First-principles data

1. the reaction MoCl5* → MoCl4* + Cl* on Mo(110) precovered with 23.2 B per nm², 1.12 nm² cell: harmonic transition-state theory on rev-vdW-DF2 (remark: this method missed its lab check on clean surfaces' barriers; the saddle is mainly another motion than the bond's breaking; further bonds break past the saddle) log10 of the forward rate constant in s⁻¹ (200 °C) 9.9, log10 of the forward rate constant in s⁻¹ (300 °C) 10.2, log10 of the forward rate constant in s⁻¹ (400 °C) 10.5, log10 of the reaction probability per collision from the gas (300 °C) 0.0
2. reaction acac* + HI* → Hacac* + I* on Ru(0001), Hacac: acetylacetone (enol), acac: acetylacetonate: harmonic transition-state theory on rev-vdW-DF2 (remark: this method missed its lab check on barriers; a lower minimum lies just before the saddle) log10 of the forward rate constant in s⁻¹ (200 °C, per site at unit coverages) 12.9, log10 of the forward rate constant in s⁻¹ (300 °C, per site at unit coverages) 12.7, log10 of the forward rate constant in s⁻¹ (400 °C, per site at unit coverages) 12.5